When a titanium–vacancy defect pair (Ti_Zr–v_O) in m-ZrO2 (charge -1, spin 1/2, on the O site with 3 Zr at a mean 2.09 Å, about C1 symmetry, nucleus: Ti with 6 O at 2.04 to 2.40 Å, part of the defect and with the most spin) is calculated with hybrid DFT (HSE06) (remark: transition-metal guests' couplings missed their lab check; the orbital term is left out, and may be large), the ⁴⁷Ti anisotropic hyperfine coupling b (A∥ = a + 2b) is 15.1 MHz.

When an O atom (bonded to 2 Ga and 1 Zn; 2.04 Å from the defect) at an O vacancy (charge +2; the missing O was bonded to 2 Ga and 2 Zn; nearest metals Ga at 1.9 Å, Zn at 2.2 Å, Zn at 2.3 Å, Ga at 3.3 Å and Zn at 3.6 Å) in amorphous gallium zinc oxide with an atomic Ga:Zn ratio of 1:1 is calculated with DFT (r2SCAN) (remark: such values missed their lab check; a learned potential made the glass; includes a lasting rearrangement of the glass), the ¹⁷O C_Q is 6.12 MHz and the η (EFG) is 0.51.

When an H interstitial near the Al2O3/Al0.25Ga0.75N(0001) interface (a-Al2O3/Al0.25Ga0.75N(000-1) (N face) interface 2, 2.1 Å into the a-Al2O3, 1 O bonded at q = +1, 2 Al bonded at q = -1) is calculated with hybrid DFT (HSE06) (remark: one site in one model; its depth differs with its charge; this method missed its lab check; includes rebonding), the total mass-weighted displacement, +1/-1 is 9.7 amu^½ Å.

When outward migration of chlorine at Ti(0001) (1.9 at./nm² of Cl, subsurface-to-surface migration between the most stable sites, starting depth up to 2.15 Å) is calculated with RPBE + harmonic transition-state theory on rescaled rev-vdW-DF2 geometries and vibrations (remark: not checked against measurements; magnetic, but relaxed without spin), the base-10 logarithm of the rate constant in s⁻¹ at 200 °C is 11.8, the base-10 logarithm of the rate constant in s⁻¹ at 300 °C is 12.0 and the base-10 logarithm of the rate constant in s⁻¹ at 400 °C is 12.2.

When BF3 adsorbed on α-cristobalite SiO2(101) with 4.9 F per nm² (coverage 0.61 per nm², intact) is calculated with rev-vdW-DF2//r2SCAN+rVV10 (remark: not checked against measurements), the adsorption energy (negative if bound) is -0.19 eV.

When Cl on C's site in B4C in Cm (on the 2a site with 4 B neighbours at a mean 1.56 Å) is calculated with hybrid DFT (HSE06) (remark: the host's gap may be too narrow), the transition level ε(3+/2+) measured from the VBM is 1.82 eV and the transition level ε(3+/2+) measured down from the CBM is 1.99 eV.

When the reaction O-H* + MgCp2 → O-Mg(C5H5)* + CpH (first ligand exchange) on hydroxylated monoclinic HfO2(-111) surface bearing 2.3 terminal OH and 2.3 bridging OH per nm² (computational cell spanning 1.31 nm^2) is calculated with HSE06-D3(BJ)//r2SCAN+rVV10 (remark: not checked against measurements; other bonds change too), the final-state energy with the by-product desorbed, referenced to the isolated reactants is -1.43 eV, the E(adsorbed products before desorption) − E(separated reactants) is -2.18 eV and the desorption energy of the gas-phase product is 0.75 eV.

When an isolated slab with 6 metal-atom layers built from bulk ferroelectric Pca21 HfO2 in the (100) orientation (polarization axis c, 1×2 in-plane supercell, no surface passivation, 1 Hf replaced by Be plus 1 O vacancy per 51 Å², substitution one cation layer below the outermost) is calculated with one-shot HSE06 on r2SCAN+rVV10 orbitals and geometries (remark: the same calculation in r2SCAN+rVV10 missed its lab check; the doped film is only metastable with the dopants in the middle; includes a rearrangement of a face with the dopants in the middle), the E_seg(Be) vs. slab center, negative means segregation is favored is -0.788 eV per Be.

When Sr on In's site in zinc-blende InSb in F-43m (with chemical potentials relative to the elements of 0 eV for Sr and 0 eV for In) is calculated with r2SCAN+rVV10 with HSE06 band edges (remark: an unsure finite-size correction; not checked against measurements), the energy of formation for net charge 0 with the electron chemical potential at the VBM is 0.30 eV, the energy of formation for net charge -1 with the electron chemical potential at the VBM is 0.32 eV and the E_form (E_F at midgap) is 0.14 eV.

When the reaction In-O + H2 → In-H + H-O of one molecule with one In-O bond in In2O3 (amorphous) (one scissile bond of 2.05 Å chosen for a low-energy product, 5 O around the attacked In, 3 In around the leaving O at 100° and 141° to the scissile bond) is calculated with r2SCAN on r2SCAN+rVV10 geometries (remark: barely checked against measurements; a learned potential made the glass; probably about 0.2 eV too low, to judge by coupled cluster on molecules; the search is unsure in glasses with a metal; reducing the cations instead may be far more favourable; the attacked bond doesn't fully break), the TS energy (relative to the isolated molecule and bare glass) is 1.11 eV and the barrier to reaction from the molecule's energetically most favourable state beside the bond is 0.24 eV.

When gaseous Ru(acac)2 (name: bis(acetylacetonato)ruthenium) is calculated with binary-encounter-Bethe (BEB) theory on G0W0 levels//ωB97X-D3(BJ) (remark: not checked against measurements), the total electron-impact ionization cross section at 50 eV is 36.9 Å², the total electron-impact ionization cross section at 70 eV is 39.4 Å², the total electron-impact ionization cross section at 100 eV is 38.8 Å², the total electron-impact ionization cross section at 200 eV is 31.5 Å², the total electron-impact ionization cross section at 500 eV is 18.8 Å² and the total electron-impact ionization cross section at 1000 eV is 11.5 Å².

We ran RPBE//r2SCAN+rVV10 on the reaction H2O → OH* + H* (dissociative adsorption) on bare wurtzite ZnO(10-10) (computational cell spanning 1.34 nm^2) (remark: r2SCAN+rVV10 missed its lab check on barriers; a higher saddle may lie on the way; a lower path may exist) and found that its ΔE‡ relative to the adsorbed reactants is 0.51 eV, its ΔE_TS (vs. separated reactants) is -0.22 eV and its backward energy barrier is 0.63 eV.

We ran RPBE on r2SCAN geometries on Y interstitial in a-Ru37Ta37N26 (inserted into the largest voids, then relaxed, average over sites) (remark: the same calculation in r2SCAN missed its lab check; a learned potential made the glass; some hops end in hardly any well; single hops understate the barrier to diffusion) and found that its smallest single-jump activation barrier is 2.40 eV and its solution energy at the saddle point of the lowest-barrier hop, relative to bulk Y is 1.92 eV.

We ran DFT (r2SCAN) on an O atom (bonded to 3 Ga; 2.33 Å from the defect) at an O vacancy (charge +2; the missing O was bonded to 4 Ga; nearest metals Ga at 2.1 Å, Ga at 2.2 Å, Ga at 2.3 Å, Ga at 2.5 Å and Ga at 3.4 Å) in a-Ga2O3 (remark: not checked against measurements; a learned potential made the glass; without the cell's charged background, about 0.2 eV higher per unit of positive charge; with the core hole its sign may differ) and found that its initial-state oxygen 1s core-electron binding energy minus its mean value in the film without defects is 0.24 eV and its initial-state O 1s core-level shift (CLS) from the same atom's binding energy in the pristine structure is 0.72 eV.

We ran G0W0@ωB97X-D3(BJ)//ωB97X-D3(BJ) on gaseous MoO(Me-amd) (name: (N,N'-dimethylacetamidinato)oxomolybdenum) (remark: not checked against measurements) and found that its electron binding energy of occupied level 7, numbered downward from the highest with degenerate levels taken together is 10.8 eV, its electron binding energy of occupied level 8, numbered downward from the highest with degenerate levels taken together is 10.8 eV, its electron binding energy of occupied level 9, numbered downward from the highest with degenerate levels taken together is 11.1 eV, its electron binding energy of occupied level 10, numbered downward from the highest with degenerate levels taken together is 11.4 eV, its electron binding energy of occupied level 11, numbered downward from the highest with degenerate levels taken together is 11.9 eV and its electron binding energy of occupied level 12, numbered downward from the highest with degenerate levels taken together is 12.3 eV.

When a free-standing 0.59 nm diameter [100] nanowire of AuAl2 in Fm-3m (9 atoms per repeat, as Al6Au3, 300 K, current along the wire) is calculated with PBEsol + non-self-consistent spin-orbit coupling on rescaled r2SCAN geometries (remark: not checked against measurements; partly reconstructed from the ideal cut; run without spin, though it may be magnetic), the ballistic conductance G_b is 2.69 G₀, the G_ballistic/A is 0.772 ×10¹⁵ S/m², the ratio of ballistic conductance per cross-sectional area to that of the bulk is 1.17 and the conductivity relative to bulk at the same constant relaxation time is 0.444.

We ran harmonic transition-state theory on optB88-vdW//rev-vdW-DF2 on HCOOH* → COOH* + H* on Mo(110) precovered with 1.8 CH2CHCHCH2/nm² (periodic surface cell of 1.12 square nanometres) (remark: the same calculation in rev-vdW-DF2 missed its lab check on clean surfaces' barriers; the layer has a lower arrangement that the search missed; the barrier may be too high, as the path starts above the reactants' lowest state; any barrier to entering the layer is left out) and found that its log10 of the unblocked reaction probability per gas-surface encounter at 300 °C (no blocking by the layer) is 0.0.

When a hydroxyl's H at interstitial H (charge +1) in amorphous In-Ga-Zn-O (In:Ga:Zn = 1:2:1) is calculated with LAK on r2SCAN geometries (remark: such values missed their lab check, which had only other elements; a learned potential made the glass; some sites include a lasting rearrangement of the glass), the site-averaged ²H NMR quadrupolar coupling magnitude C_Q (32 sites) is 0.243 MHz, the min. absolute ²H QCC (C_Q, 32 sites) is 0.155 MHz, the ²H C_Q magnitude (max. of 32 sites) is 0.311 MHz, the 1σ dispersion in the magnitude of C_Q (e²qQ/h) for ²H over 32 sites is 0.043 MHz, the average of abs(C_Q) for hydrogen-2 over the 8 sites where the O it is bound to is bonded to 2 Ga is 0.244 MHz and the arithmetic mean of the ²H C_Q magnitudes at the 5 sites where the O carrying the H is bound to 1 Ga and 1 Zn is 0.239 MHz.

We ran PBEsol on HSE06 geometries on Ga on As's site next to O on As's site in zinc-blende GaAs in F-43m (charge 0, spin 1/2, about C1 symmetry, nucleus: As with 4 Ga at 2.46 to 2.52 Å, 3.77 Å from the atom with the most spin) and found that its eQV_zz/h at the ⁷⁵As nucleus is 31.4 MHz and its Voronoi spin population of the atom is 0.072 electrons.

We ran PBE0-D3(BJ)/SMD//B3LYP-D4 on the aqueous cleavage of the Ti-O bond of Ti(OH)3-OTi(OH)3 (a cluster model of TiO2) by HF2⁻ (6 further explicit waters, etchant at 1 mol/L, a path on which the metal first binds the new group) (remark: this method missed its lab check; a lower path may exist; the metal has fewer neighbors than in many solids, so may react far more easily than its film; the metal may hold too few waters; ωB97M-V's barriers on metals are below measured ones; forms with a further bridge, which can be much lower, were left out) and found that its Gibbs free energy barrier at 25 °C (largest rise from the reactants or any preceding minimum) is 38.3 kJ mol⁻¹ and its log10(k_Eyring/s⁻¹) per bond at 25 °C with 1 mol/L etchant is 6.1.

When gaseous PtO(OH)2 (name: dihydroxooxoplatinum) is calculated with binary-encounter-Bethe (BEB) theory on G0W0 levels//ωB97X-D3(BJ) (remark: not checked against measurements), the electron-impact ionisation rate coefficient for Maxwellian electrons at kT = 2 eV is 2.2e-16 m³/s, the electron-impact ionisation rate coefficient for Maxwellian electrons at kT = 3 eV is 1.9e-15 m³/s, the electron-impact ionisation rate coefficient for Maxwellian electrons at kT = 5 eV is 1.3e-14 m³/s and the electron-impact ionisation rate coefficient for Maxwellian electrons at kT = 10 eV is 7.2e-14 m³/s.

We ran HISS on Zn on In's site near the interface of amorphous HfO2 on amorphous In2O3 (3.1 Å into the amorphous In2O3 from interface 1) (remark: one site in one model; the glass itself may hold the carrier; includes a wider rearrangement of the stack; involves a charge at which the stack's own anions bond to each other; the same calculation in HSE06 missed its lab check) and found that its E(+2/+1) − E_V, with E_V of amorphous In2O3 is 0.88 eV.

When SiHCl3* on TaSi2(10-12) (Si-terminated) with 15.7 F per nm² pre-adsorbed (periodic surface cell of 1.53 square nanometres) is calculated with optB88-vdW//rev-vdW-DF2 (remark: the same calculation in rev-vdW-DF2 missed its lab check on clean surfaces; the surface itself rearranges; the layer rearranges into a lower form than its reference; an adsorbed state may be short-lived; the layer has a lower arrangement that the search missed; the search may have missed a lower arrangement of the layer; may include a further rebuilding of the surface), the weakening of adsorption relative to the clean surface (positive if weaker) is -0.03 eV.

When one H atom on free-standing monolayer h-BN with a Stone-Wales defect (the relaxed defect's two sides differ, and one is called the upper) is calculated with r2SCAN+rVV10 (remark: not checked against measurements; the atom heals the defect; roughly relaxed, and needn't be a minimum or a saddle), the energy relative to the gas-phase atom at the neck of the widest pore is 1.12 eV.